Computed values

- Nb$_2$Mn$_3$Al (space group P4/mmm, No. 123): PET-OMat-S (machine-learned potential) (remark: without LO-TO splitting) maximum zone-center phonon frequency (no LO-TO splitting) 316 cm⁻¹